trigonal WMoS$_{3}$Se (P3m1), +2% (0001) biaxial strain
functional: GFN1-xTB (tight binding)
calculated band gap E$_{g}$: 0.33 eV

cubic Ge$_{5}$C$_{3}$ (P$\bar{4}$3m), cell parameters taken from Si$_{5}$C$_{3}$
functional: r2SCAN+D3(BJ)
calculated band gap E$_{g}$: 0.00 eV

trigonal Al$_{2}$NP (P3m1), -4.5% biaxial strain in (0001), no Poisson relaxation
functional: optB88-vdW
calculated band gap E$_{g}$: 0.00 eV

trigonal Zn$_{2}$STe (P3m1), shear strain of +1.12% between the [1$\bar{1}$00] and [11$\bar{2}$0] directions
functional: RPBE+D3
calculated band gap E$_{g}$: 0.48 eV
lab value: unstrained ZnS0.5Te0.5 (alloy): band gap = 2.36 eV

Zr4TaC5 (I4/mmm), +0.8% uniaxial strain along [100]
functional: DFT-PBEsol
calculated band gap E$_{g}$: 0.00 eV

MoNbN2 (P4/mmm), on the lattice of ZrNbN2
functional: DFT-PBEsol
calculated band gap E$_{g}$: 0.00 eV

HfZrS$_{4}$, 2D slab
functional: HSE06@PBE
calculated band gap E$_{g}$: 2.03 eV

hexagonal Na$_{3}$Cl$_{2}$Br (P$\bar{6}$m2), +3% biaxial strain in (0001), no Poisson relaxation
functional: HSE06+D3(BJ)
calculated band gap E$_{g}$: 5.17 eV

zinc-blende CdS (F$\bar{4}$3m)
functional: HSE06@PBE
calculated band gap E$_{g}$: 1.99 eV
lab value: band gap = 2.42 eV (sphalerite, 298 K)

MoSeTe, sheet
functional: WC
calculated band gap E$_{g}$: 1.38 eV

cubic Ba$_{2}$SnPbO$_{6}$ (Fm$\bar{3}$m), +2% (001) biaxial strain
functional: DFT-PBE
calculated band gap E$_{g}$: 0.00 eV

cubic Rb$_{3}$Bi
functional: HSEsol
calculated band gap E$_{g}$: 0.49 eV